First-principles data

Q: What does hybrid DFT (HSE06) give for V8O [P42/mnm]?
A: The density is 6.21 g cm⁻³ and the E_hull (compound itself excluded from the hull) is -2 meV per atom.

Task: estimate the DFT (r2SCAN) result for zirconium mercury oxide (Zr3HgO) [Cmcm, No. 63].
Answer: density 9.01 g cm⁻³, E_hull (compound itself excluded from the hull) 8 meV per atom, atomization energy per atom 5.36 eV per atom and DOS at E_F 0.53 per eV per atom

Task: estimate the r2SCAN+rVV10 result for AgTa2F12 [P-1].
Answer: density 5.55 g cm⁻³, E_hull (compound itself excluded from the hull) -10 meV per atom and atomization energy per atom 5.07 eV per atom

Task: estimate the DFT (r2SCAN) result for RuBe2 [Fd-3m].
Answer: density 6.94 g cm⁻³, atomization energy per atom 4.99 eV per atom and DOS at E_F 0.376 per eV per atom

Q: What does hybrid DFT (HSE06) give for hafnium titanium oxide (Hf7TiO16) [P1, No. 1]?
A: The density is 9.73 g cm⁻³ and the E_hull (compound itself excluded from the hull) is 46 meV per atom.

Q: What does DFT (r2SCAN) give for KGdZn2Ge2 [P63/mmc]?
A: The density is 5.42 g cm⁻³, the E_hull (compound itself excluded from the hull) is 52 meV per atom, the atomization energy per atom is 3.02 eV per atom and the DOS at E_F is 0.35 per eV per atom.

Task: estimate the DFT (r2SCAN) result for LiHoGe [P-62m].
Answer: density 6.78 g cm⁻³, E_hull (compound itself excluded from the hull) -87 meV per atom and DOS at E_F 0.04 per eV per atom

Task: estimate the r2SCAN+rVV10 result for strontium zinc oxide (SrZn2O3) [Immm, No. 71].
Answer: density 6.06 g cm⁻³, E_hull (compound itself excluded from the hull) 24 meV per atom and atomization energy per atom 4.43 eV per atom